First-principles data

bixbyite Y₂O₃(111) − 3.1 O/nm² + 3.1 S/nm² (exchange on the bare surface), 1.94 nm^2 surface supercell
functional: r2SCAN+rVV10
remark: from a provisional projection
initial mean ICOHP of intact Y–O backbonds, surface Y later bonded to 1 added S: -3.69 eV
bond-averaged ICOHP for intact back bonds from surface Y with 1 added S to neighboring O, after modification: -3.80 eV

Al1 Co1 in Pm3̄m, #221, C atoms dispersed at random in the lattice interstices, concentration of 2.8 per 100 lattice sites, magnetic moments initialized parallel
functional: r2SCAN on PBEsol geometries
remark: this functional tends to overestimate metals' moments
N(EF): 0.29 states/(eV atom)

clean GaAs(110) surface after uptake of 3.0 F atoms/nm², reaction 1/2 F2(g) → F(surface), 1.35 nm^2 surface supercell
functional: RPBE//r2SCAN+rVV10
remark: r2SCAN+rVV10 missed its lab check on metals; a rebuilt layer, which a real surface needn't reach
mean differential reaction energy over the range from zero to this coverage: -3.23 eV
mean reaction energy between 1.5 nm⁻² and this coverage: -3.60 eV

α-GeTe, O on the Te site
functional: r2SCAN+rVV10
d_min(O–Ge), q = -3: 1.90 Å
O displacement from the ideal lattice site, charge state -3: 1.16 Å
d_min(O–Ge), q = -4: 1.93 Å
O displacement from the ideal lattice site, charge state -4: 1.34 Å

amorphous In-Ga-Zn-O (In:Ga:Zn = 5:1:6), In atom (neighbours O at 2.14, 2.14, 2.17, 2.20, 2.25 and 2.25 Å; nearest metal Zn at 2.89 Å; 5.0 Å from the defect) at an O vacancy holding one H (charge 0; as H on metal; the missing O was bonded to 1 In, 1 Ga and 1 Zn; nearest metals Zn at 1.7 Å, Ga at 1.8 Å, In at 2.3 Å, Zn at 3.4 Å and Zn at 3.5 Å)
functional: LAK on r2SCAN geometries
remark: a learned potential made the glass; it may ionize in a larger cell; this form is never the stable one in HSE06
Ns↑ − Ns↓ in the atom's PAW sphere: 0.003 electrons
p-orbital spin population in the atom's PAW sphere: 0.004 electrons
net spin of d character in the atom's projector augmented-wave sphere: 0.002 electrons

β-Ga₂O₃, Ca on the Ga site paired with Si on the Ga site, charge-state-specific ground-state geometry
functional: DFT-HSE06
remark: not checked against measurements
change in defect formation energy at -1.5% volumetric strain under hydrostatic deformation, charge state 0: 130 meV
change in defect formation energy at +1.5% volumetric strain under hydrostatic deformation, charge state 0: -132 meV
strain-induced shift in formation energy under -2% in-plane biaxial strain on (001), charge state q = 0: 322 meV
strain-induced shift in formation energy under +2% in-plane biaxial strain on (001), charge state q = 0: -347 meV
strain-induced shift in formation energy for charge state q = 0, uniaxial stress along [100], ε = -1%: 49 meV
strain-induced shift in formation energy for charge state q = 0, uniaxial stress along [100], ε = +1%: -50 meV

the reaction H2* → 2 H* on Ru/Si-terminated CsCl-type RuSi(110) precovered with 14.4 Si per nm², 0.97 nm² cell
functional: r2SCAN+rVV10//rev-vdW-DF2
remark: the same calculation in rev-vdW-DF2 missed its lab check on clean surfaces' barriers; it binds differently on the clean surface
transition-state energy relative to that on the clean surface, both referenced to the gas phase: 1.15 eV

Ti(OiPr)4 adsorbed on bare GaN(10-10), coverage 0.55 per nm², intact
functional: r2SCAN+rVV10
net atoms-in-molecules (Bader) charge on the adsorbate: -0.11 e
adsorption-induced change in vacuum level, ΔE_vac: -0.85 eV

hydroxylated MgO(111), with 13.1 bridging OH per nm², band of the O-H stretch of OH bonded to three Mg (9 modes per cell) at the reacting site before the step O-H* + Hf(NMe2)4 → O-Hf(NMe2)3* + HNMe2, 0.9 nm² cell
functional: r2SCAN+rVV10
mean length of the bonds involved in the stretch: 0.954 Å
bond-projected interatomic force constant in Cartesian coordinates: 52.6 eV/Å²

H-terminated Si(110) except at the reaction site, reaction NH3(g) → NH2* + H* (dissociative adsorption) at two top atoms that face each other across a trough (bare Si and bare Si), periodic surface cell, 1.25 nm²
functional: transition-state theory on HSE06-D3(BJ)//r2SCAN+rVV10
remark: r2SCAN+rVV10 missed its lab check on barriers
log10[k(400 °C)/s⁻¹], starting from the adsorbed state: 11.8
log10[k(600 °C)/s⁻¹], starting from the adsorbed state: 12.1
log10[k(800 °C)/s⁻¹], starting from the adsorbed state: 12.3
log10[k(1000 °C)/s⁻¹], starting from the adsorbed state: 12.4

Ti_i in amorphous HfO₂, q = +2, ensemble mean over amorphous models, lowest-energy site in each
functional: DFT-r2SCAN
remark: a learned potential made the glass; an electronic state is unsure
net Bader charge of Ti: 1.73 e
total magnetic moment: 1 μ_B

amorphous In-Ga-Zn oxide (In:Ga:Zn = 10:1:1), O atom (bonded to 3 In and 1 Ga; 3.62 Å from the defect) at an O vacancy with one H 3.3 Å away (charge -1; as H on metal; the missing O was bonded to 2 Ga and 1 Zn; the metals nearest to the vacant site are Ga at 1.6 Å, In at 2.0 Å, Ga at 2.2 Å, Zn at 3.3 Å and In at 3.7 Å)
functional: LAK on r2SCAN geometries
remark: such values missed their lab check; a learned potential made the glass; it may ionize in a larger cell; metals trap two of the electrons, and in HSE06 such forms are almost never as stable as charge +1; includes a lasting rearrangement of the glass
oxygen-17 quadrupolar coupling C_Q: 1.90 MHz